We ran SCAN on Nb2 Si2 Ti1 (space group P4/mbm, no. 127) (remark: doubtful: it includes the strain energy of another functional's geometry) and found that its formation energy is -0.8 eV/atom.

When Co2 F2 O1 Se2 Sr2 (space group I4/mmm, no. 139) (at 12 GPa) is calculated with PBEsol+DMFT, the largest lasting moment of a d shell in the paramagnet is 0.662 μB and the largest instantaneous moment of a d shell is 1.482 μB.